AlN(0001), with NH2 on three in four of the top Al atoms and NH3 on the rest, reaction Mo(CO)6 → Mo(CO)5* + CO, 1.00 nm² cell / optB88-vdW//r2SCAN+rVV10 (remark: not checked against measurements; the polar slab has an unscreened field) / E(adsorbed products) − E(separated reactants): 0.00 eV / overall energy change of reaction from isolated reactants to isolated products: 0.24 eV / energy of desorption of the volatile product: 0.25 eV
gas-phase dissociation Mg(NMe2)(OH) → Mg(OH) + NMe2 / CCSD(T)//ωB97X-D3(BJ) (remark: not checked against measurements) / D_0: 2.94 eV
amorphous In-Ga-Zn-O (In:Ga:Zn = 2:1:1), Zn atom (bonded to 4 O; 3.15 Å from the defect) at an O vacancy holding two H (charge 0; as two H on metals; the missing O was bonded to 4 In; nearest metals In at 1.9 Å, In at 2.4 Å, In at 2.6 Å, In at 3.5 Å and In at 3.6 Å) / LAK on r2SCAN geometries (remark: such values missed their lab check; a learned potential made the glass; includes a lasting rearrangement of the glass) / ⁶⁷Zn quadrupolar coupling constant C_Q: 23.6 MHz
amorphous In-Ga-Zn-O (In:Ga:Zn = 1:2:1), O atom (neighbours Ga at 1.89 Å (which has 4 O), In at 2.22 Å (5 O), In at 2.23 Å (5 O), In at 2.44 Å (6 O); 1.75 Å from the defect) at an O vacancy (charge +2; the missing O was bonded to 2 In and 1 Ga; nearest metals Ga at 2.0 Å, In at 2.0 Å, In at 2.9 Å, In at 3.4 Å and Ga at 3.5 Å) / r2SCAN with half a core hole (remark: such values missed their lab check; a learned potential made the glass; includes a lasting rearrangement of the glass) / O K-edge XAS onset shift vs. the same atom in the defect-free structure: -0.01 eV / ΔE_centroid (O K-edge XAS, relative to the same atom without the defect): -0.23 eV
cubic indium phosphide (F-43m), pulled along [100] under a steady isostatic pressure of 8 GPa, otherwise free to deform, stress and strain zeroed after pressurization / DFT (PBEsol) (remark: not checked against measurements; in r2SCAN an instability sets in before the peak) / theoretical tensile strength, taken at the first true-stress peak: 20.3 GPa / engineering strain at the peak of the tensile stress–strain curve: 28.7 %
hexagonal BaPt (P6₃/mmc), geometry optimized at the r²SCAN level / HSE06 + Boltzmann transport with a constant mean free path (remark: not checked against measurements) / transverse orbital magnetoresistance Δρ/ρ at Bλ = 100 T nm (averaged over three axes): 4.5 % / transverse orbital magnetoresistance Δρ/ρ at Bλ = 1000 T nm (averaged over three axes): 100 % / longitudinal Lorentz-force magnetoresistance Δρ/ρ0 (three-axis mean, B × mean free path = 100 T nm): 2.2 % / longitudinal Lorentz-force magnetoresistance Δρ/ρ0 (three-axis mean, B × mean free path = 1000 T nm): 32 %
amorphous HfO₂ surface bearing 6.7 OH groups per nm², reaction [C4H10O3P]* + Ru(tmm)(CO)3 → [C4H10O3P]Ru(tmm)(CO)2* + CO (Ru(tmm)(CO)3 = tricarbonyl(trimethylenemethane)ruthenium) at a full inhibitor layer of butylphosphonic acid (bound by BuPO3H2 + OH* → PC4H10O3* + H2O; 3.3 per nm²), less one molecule per cell,, supercell area of 1.19 nm² / rev-vdW-DF2//r2SCAN+rVV10 (remark: not checked against measurements; an unconfirmed saddle; one patch of a glass that a learned potential made) / energy of the transition state with respect to the separated reactants: 1.09 eV / surface reaction barrier starting from the adsorbed state: 1.84 eV
InGaZnO₄ in the amorphous phase, O atom (neighbours Zn at 1.89 Å (which has 4 O), Ga at 1.89 Å (5 O), In at 2.20 Å (6 O), In at 2.49 Å (5 O); 3.98 Å from the defect) at an O vacancy holding one H (charge +1; as H on metal; the missing O was bonded to 3 In and 1 Zn; nearest metals Zn at 2.1 Å, In at 2.1 Å, In at 2.6 Å, In at 2.8 Å and Ga at 3.0 Å) / HSE06 on r2SCAN geometries (remark: such values missed their lab check; a learned potential made the glass; the structure isn't a minimum in HSE06) / ¹⁷O quadrupolar coupling constant C_Q: -3.06 MHz / EFG tensor asymmetry: 0.67
dissociative attachment process e + TaH₂F → H + TaHF⁻ in the gas phase / PBE0-D3(BJ)//ωB97X-D3(BJ) (remark: not checked against measurements) / Eth (thermochemical, 0 K): 2.26 eV
LaNiO₃/t-KNbO₃ (P4mm)/LaNiO₃ (001) junction with LaO-terminated electrodes at zero bias (short circuit), film: 17 cation layers, termination: NbO₂, electrodes: LaNiO₃ (cubic perovskite) strained to the film, model: abrupt single-domain / PBEsol with a finer k-mesh on r2SCAN+rVV10 geometries (remark: the same calculation in HSE06 missed its lab check; sensitive to the k-mesh; carriers spilled into the film in r2SCAN+rVV10, so barriers and fields reflect a pinned band edge, not the interface; rough, as the potential in the film isn't linear) / electron injection barrier at the electrode from which the polarization points away: -0.24 eV / electron injection barrier at the electrode to which the polarization points: -0.37 eV / Φp (P pointing away from the interface): 1.78 eV / hole barrier Φh at the interface with positive bound polarization charge: 1.90 eV
bridged organosilica glass (SiCOH) with 25% CH₂ and 75% O bridges (simulated as Si₃₂C₁₆O₄₈H₃₂), one CO2 molecule, at one cell's bottleneck, in a ring of 8 Si, 2 C and 6 O atoms, centred 2.06 Å from the nearest atom of the undisturbed glass, closest contact C to H 2.25 Å / rev-vdW-DF2 on r2SCAN+rVV10 geometries (remark: not checked against measurements; the glass is a bond-switching model) / overall permeation barrier along the optimal minimum-energy path (MEP) through the glass, referenced to the isolated gas species: 0.69 eV / diffusion activation energy ED (maximum along the most favourable pathway through the glass, measured from the most stable site): 1.12 eV
Ge:Hf₀.₅Zr₀.₅O₂ in the antipolar Pbca phase, 6.25 cation% Ge, coherent with the (001) plane of the polar phase at -3% biaxial strain, in its own most stable orientation, one SQS supercell (Hf₁₅Zr₁₅Ge₂O₆₄) / r2SCAN+rVV10 / Bader charge of Ge (average): 2.50 e / Bader charge of Hf (average): 2.73 e / Bader charge of Zr (average): 2.69 e / Bader charge of O (average): -1.35 e
zirconium in place of an tantalum atom in amorphous Ru₅₀Ta₅₀, averaged over the different sites / r2SCAN meta-GGA (remark: not checked against measurements; a learned potential made the glass; only 2 sites gave a value) / energy of substitution with Zr and Ta chemical potentials taken from the bulk elements: -0.19 eV
bare silicon (001) wafer surface, 2×1 reconstructed, reaction SiH3CH3(g) → SiH2CH3* + H* (dissociative adsorption; SiH2CH3 goes to the C atom and H to the Si atom) at the two atoms of one dimer (bare Si and bare C), surface supercell of 2.36 nm² / transition-state theory on r2SCAN+rVV10 (remark: this method missed its lab check on barriers) / lg(k/s⁻¹), adsorbed state → TS, at 800 °C: 11.4 / lg(k/s⁻¹), adsorbed state → TS, at 1000 °C: 11.4
polar orthorhombic (Pca21) HfO2 with La on 6.25% of the cation sites and Nb on 6.25% of the cation sites, stress-free, one quasi-random Hf28La2Nb2O64 cell, uniform polarization reversal through the tetragonal structure / DFT (PBEsol) (remark: not checked against measurements; the tetragonal structure is distorted) / ferroelectric switching energy barrier: 50.8 meV per formula unit / end-point energy difference of the switching path (final minus initial) at fixed dopant arrangement: -5.4 meV per formula unit / spontaneous polarisation along c, taken as half the switched charge: 52.3 μC cm⁻²
Mo(NtBu)2(NMe2)2 adsorbed on bare Cu(111), adsorbed as the whole molecule, 0.67 per square nanometre / rev-vdW-DF2 (remark: the same calculation in r2SCAN+rVV10 missed its lab check) / adsorption energy E_ads (negative = exothermic): -1.35 eV
phosphosilicate glass (P/Si molar ratio 0.125, simulated as Si₃₂P₄O₇₄), one Xe atom, at the TS, bottleneck of one cell, ring = 8 Si + 8 O, d(bottleneck center–nearest atom) = 1.81 Å in the unperturbed host, guest–host d_min = 2.74 Å for Xe···O / r2SCAN+rVV10 (remark: the glass is a bond-switching model) / guest harm. vib. freq. (highest, glass fixed): 160 cm^-1 / 2nd highest harmonic frequency from the guest-only partial Hessian: 100 cm^-1
elementary step CH₂NH* → CHNH* + H* at the Al/Co-terminated (110) surface of CoAl / harmonic transition-state theory on RPBE//rev-vdW-DF2 / log10(kf/s⁻¹) at 200 °C: 12.9 / log10(kf/s⁻¹) at 300 °C: 13.0 / log10(kf/s⁻¹) at 400 °C: 13.0 / log10 of the reverse reaction rate per site in s⁻¹ at unit coverages and 300 °C: 7.5 / common logarithm of the reaction probability per molecule striking the surface from the gas at 300 °C: 0.0
an isolated pair of neutral B and Cu atoms, lowest electronic state found, classical scattering by the repulsive part of the potential, by centre-of-mass energy / scalar-relativistic r2SCAN (remark: not checked against measurements) / momentum-transport cross section for collisions at 100 eV: 1.78 Å² / momentum-transport cross section for collisions at 300 eV: 1.01 Å² / momentum-transport cross section for collisions at 1000 eV: 0.456 Å² / momentum-transport cross section for collisions at 3000 eV: 0.184 Å²
OOH(ads) → OH(ads) + O(ads) on the W(110) surface / harmonic transition-state theory on rev-vdW-DF2 (remark: this method missed its lab check on barriers; the saddle is mainly another motion than the bond's breaking) / log10(kf/s⁻¹) at 200 °C: 12.2 / log10(kf/s⁻¹) at 300 °C: 12.2 / log10(kf/s⁻¹) at 400 °C: 12.2 / log10 of the reverse reaction rate per site in s⁻¹ at unit coverages and 300 °C: -34.3
electron-induced loss of a singly charged oxygen cation from gas-phase SiO₂ leaving neutral SiO and 2 free electrons / CCSD(T)//ωB97X-D3(BJ) (remark: not checked against measurements) / Eth (thermochemical, 0 K): 17.85 eV
amorphous Al2O3 with 7.2 OH per nm², O atom (bonded to C, and to Al of the surface) of intact adsorbed MeCHO, coverage 0.90 per nm² / PBEsol ΔSCF on r2SCAN+rVV10 geometries (remark: one small patch, and a learned potential made the glass; the surface is metastable, as it has a lower form; at best metastable, as a reacted form is lower; less sure, as electrons probably drifted into a level that the hole pulls down) / BE(O 1s) relative to E_vac of the surface prior to adsorption (single-line experimental calibration): 538.74 eV / O 1s binding energy shift relative to the substrate peak: 2.70 eV
tetragonal diplatinum silicide (I4/mmm), interstitial C atom (Cᵢ) / DFT (PBEsol) (remark: not checked against measurements; a host atom left its site as it relaxed) / defect formation energy relative to the lowest-energy C site at the Pt-rich limit where a native defect becomes spontaneous: 1.09 eV / defect formation energy relative to the lowest-energy C site at the Si-rich limit where a native defect becomes spontaneous: 0.84 eV / formation energy relative to the most stable C site, at the midpoint of the chemical potential range: 0.07 eV
bare TiN(100) surface, reaction [C4H7O]* + Ru(dmbd)(CO)3 → [C4H7O]Ru(dmbd)(CO)2* + CO (Ru(dmbd)(CO)3 = tricarbonyl(2,3-dimethylbutadiene)ruthenium) at a full inhibitor layer of butanal (bound by butanal → C4H7O* + ½ H2; 5.6 per nm²), surface cell area 1.78 nm², p = 10 Pa / transition-state theory on rev-vdW-DF2//r2SCAN+rVV10 (remark: not checked against measurements; a spectator ligand has slipped on or left its metal; with estimated vibrations) / Arrhenius parameter Ea for the rate constant from the adsorbed state at 250 °C: 3.31 eV / log10 of the first-order rate constant for reaction of the adsorbed species, in s⁻¹, at 250 °C: -20.8 / log10 of the reverse rate constant in s⁻¹ at 250 °C: 12.0 / log10 of the reactive sticking probability at 250 °C: -34.8
interstitial B at the (110) twin boundary in MnP-type NiSi, 1.47 solute atoms per nm² / r2SCAN meta-GGA (remark: not checked against measurements) / segregation energy relative to the equivalent site in bulk NiSi (negative if bound), most stable site: -0.45 eV
WAlB (Cmcm), r2SCAN structure, axes c < a < b / r2SCAN + SOC + Boltzmann transport with a constant mean free path (remark: not checked against measurements) / transverse orbital magnetoresistance Δρ/ρ at Bλ = 100 T nm (averaged over three axes): 2.3 % / transverse orbital magnetoresistance Δρ/ρ at Bλ = 1000 T nm (averaged over three axes): 68 % / longitudinal Lorentz-force magnetoresistance Δρ/ρ0 (three-axis mean, B × mean free path = 100 T nm): 1.1 % / longitudinal Lorentz-force magnetoresistance Δρ/ρ0 (three-axis mean, B × mean free path = 1000 T nm): 21 %
gas-phase dissociation Nb(NtBu)Cl → NbCl + NtBu / PBE0-D3(BJ)//ωB97X-D3(BJ) (remark: not checked against measurements) / D_0: 5.27 eV
aqueous cleavage of the Si-O bond of Si(OH)3-OSO2OH (a cluster model of SiO2 in sulfuric acid) by OH⁻, explicit solvation by 3 further H2O, 1 mol dm⁻³ etchant, associative mechanism as an alternative to the lowest route found / PBE0-D3(BJ)/SMD//B3LYP-D4 (remark: this method missed its lab check) / Gibbs free energy barrier at 25 °C (largest rise from the reactants or any preceding minimum): 48.0 kJ/mol
Si(001)-(2×1):H, reaction GaCl3(g) + H* → GaCl2* + HCl(g) (exchange with a surface group; the two bonds swap partners) at a surface Si atom, surface supercell of 2.36 nm² / rev-vdW-DF2//r2SCAN+rVV10 (remark: not checked against measurements) / barrier height referenced to the adsorbed state: 1.12 eV / ETS − E(separated reactants): 0.52 eV / reverse activation barrier measured from the adsorbed final state: 0.74 eV / Ea,overall incl. desorption (largest energy increase from any state to a later one): 1.12 eV
HCl adsorbed on the clean Ru(10-10) surface, coverage 1.09 per nm², reacted: split into Cl (on Ru) and H (on Ru), 1 Cl-H bond opened / vdW-DF2 / shortest bond from adsorbate Cl to surface Ru: 2.49 angstrom
zinc-blende GaSb (F-43m), interstitial Si / r2SCAN+rVV10 with HSE06 band edges (remark: an unsure finite-size correction; a lower state may be missing; a charge may not be stable; such peaks were too low in GaN) / emission peak energy for radiative hole capture in charge state +1: 0.29 eV
a free-standing (11-20) film of 10 cation layers cut from wurtzite (P63mc) ZnO, with 4 H2O taken up on each face per 29 Å² cell / r2SCAN+rVV10 (remark: the same calculation in HSE06 missed its lab check; some molecules are loosely bound and turn easily; sensitive to the arrangement of H; the k-mesh can miss a band edge) / depth of the bulk valence band maximum below the average of the two surface vacuum levels: 6.39 eV